Q: What does PBE give for SnSiGe2O8 (Pmmm)?
A: The volume per atom is 10.2 Å^3/atom.

Task: estimate the HSE06+D3(BJ) result for a (10-11)-cut slab of Te (≈10 Å thick, Te → S substitution at the outermost Te sites).
Answer: computed direct gap Eg,dir 0.999 eV

Q: What does PBEsol give for alpha-Co (P6₃/mmc) (-1.2% biaxial strain in the (0001) plane) (remark: doubtful)?
A: The average DOS within approximately ±0.4 eV of the Fermi level is 0.998 states/eV per atom and the spin polarization near the Fermi level is -43.44 %.

Task: estimate the PBEsol result for nitrogen-site sulfur in cubic W₃GaN (Pm-3m) (doped with 25% sulfur).
Answer: average DOS within approximately ±0.4 eV of the Fermi level 0.425 states/eV per atom

Q: What does HSE06 give for a rock-salt LiH(1 1 0) slab (8.5 Å thick)?
A: The electron affinity χ is 0.83 eV.

Q: What does r2SCAN give for a B2 TiFe(1 1 0) slab (16.5 Å thick)?
A: The average DOS within approximately ±0.2 eV of the Fermi level is 0.478 states/eV per atom.

Task: estimate the PBEsol result for a 2D sheet of orthorhombic Sn₂SSe (Amm2) (2 ML) (remark: doubtful).
Answer: valence band maximum below the vacuum level 4.37 eV

Task: estimate the r2SCAN result for a neutral vacant aluminum site in trigonal InGaAlSb₃ (P3m1) (pure-element reservoirs, 24-atom supercell).
Answer: energy of formation 2.45 eV

Q: What does PET-OMAD-S (machine-learned potential) give for Sb substituting for Te in zinc-blende CdTe (F-43m) (1 in 16)?
A: The substitutional energy is 1.26 eV.

Q: What does PBEsol give for an orthorhombic SnSi₅(0 1 0) slab (Imm2) (slab thickness 5.9 Å, H-passivated)?
A: The valence band maximum below the vacuum level is 4.34 eV.

Q: What does PBE give for a neutral antimony antisite on the selenium site (site 2 of 2) in a sheet of BiSb₃Te₄Se₂ (20-atom supercell) (remark: doubtful)?
A: The work function is 4.99 eV.

Q: What does LDA give for a neutral vacant calcium site in α-CaF₂ (F-rich environment, 48 atoms per supercell)?
A: The energy of formation is 2.23 eV.

Task: estimate the PBE result for tin-site antimony (site 2 of 3) in tetragonal Ir₅Sn₇ (I4mm) (doped with 4.76% antimony).
Answer: length of lattice vector a 8.669 Å, cell parameter along the c axis 6.559 Å, average distance from the dopant site to its 10 nearest neighbors 3.029 Å and change in cell volume per atom 0.133 %

Task: estimate the PBE result for 3C-Ag.
Answer: bulk modulus B0 91 GPa
When it is measured, the bulk modulus is 100.7 GPa (fcc).

Task: estimate the Stillinger-Weber (force field) result for cubic Hg₄TeSe₃ (P-43m).
Answer: bulk modulus B0 49 GPa

Task: estimate the PBE result for a neutral silicon antisite on the nickel site (site 1 of 3) in monoclinic Ni₃IrSi₄ (Pm) (32-atom supercell).
Answer: average DOS within approximately ±0.4 eV of the Fermi level 0.307 states/eV per atom

Q: What does r2SCAN+rVV10 give for rock-salt HfC?
A: The average DOS within approximately ±0.4 eV of the Fermi level is 0.121 states/eV per atom.

Q: What does LDA give for a neutral vacant nitrogen site (next to 1 Mo and 3 W) in trigonal WMoN₂ (P3m1) (pure-element reservoirs, 36-atom supercell)?
A: The energy of formation is 1.83 eV.

Task: estimate the PBEsol result for an orthorhombic HfTa₂ZrNbC₅(0 1 0) slab (Imm2) (4.5 Å thick).
Answer: mean nearest-neighbour (NN) spacing 2.179 Å, separation of the film's two opposite outermost atomic planes 2.487 Å and shortest interatomic distance 2.096 Å

Task: estimate the PET-OMat-S (machine-learned potential) result for Fe5Co2Ni3 (P2/m).
Answer: bulk modulus B0 157 GPa

Q: What does PBE+D3(BJ) give for a 2D sheet of monoclinic ZrTiSe₂Te₂ (Pm) (1L nanosheet)?
A: The mean nearest-neighbour (NN) spacing is 2.653 Å, the distance between the outermost atomic planes is 3.420 Å, the length of lattice vector a is 3.689 Å and the cell length b is 6.436 Å.

Q: What does LDA give for an orthorhombic Sc₃RuC₄(1 0 0) slab (Immm) (6.6 Å thick) (remark: doubtful: it includes the strain energy of another functional's geometry)?
A: The surface energy per unit area is 2.61 J m⁻².

Q: What does PBEsol give for a neutral Sc-on-Y antisite (site 1 of 2) in Y2Sc2InN5 (R3m) (30-atom cell)?
A: The mean outward displacement of first-shell atoms from the defect site is -0.074 Å and the maximum host-atom displacement is 0.082 Å.

Task: estimate the PBEsol result for silicon-site gallium in tetragonal CoSi₂ (I4/mmm) (1-in-16 doping, with +1% equibiaxial strain parallel to (001)).
Answer: average DOS within approximately ±0.4 eV of the Fermi level 0.397 states/eV per atom